First-principles data

PW6B95-D3(BJ)//ωB97X-D3(BJ) predicts that the reactant complex of the gas-phase ligand exchange Pt(CH3)2(cod) + Al(N(CH3)2)3 → Pt(N(CH3)2)(CH3)(cod) + Al(N(CH3)2)2(CH3) (singlet; cod: 1,5-cyclooctadiene) (remark: not checked against measurements) has a H − H(separated reactants) at 298 K of -40.4 kJ/mol.

ωB97M-V//ωB97X-D3(BJ) predicts that the reactant complex of the gas-phase protolysis Pt(CH3)2(cod) + (CH3)2NNH2 → Pt(CH3N(CH3)NH)(CH3)(cod) + CH4 (singlet; cod: 1,5-cyclooctadiene) (remark: not checked against measurements) has a H − H(separated reactants) at 298 K of -31.4 kJ/mol.